First-principles data

Calculations on a surface Ir atom (bonded to 9 Ir, and to O of the adsorbate; 1.2 Å below the adsorbate-free surface's top heavy atom; one of 2 alike) beside reacted O3 (split into O2 (on Ir) and O (on Ir)) on Ir(111), with a quarter layer of O in fcc hollows (2×2) (coverage 0.98 per nm²) with r2SCAN+rVV10 (remark: other products may be lower) yield a shortest Ir–Ir bond length of 2.68 Å, a max. Ir-Ir bond distance of 2.76 Å and a surface–adsorbate Ir–O bond length of 2.01 Å.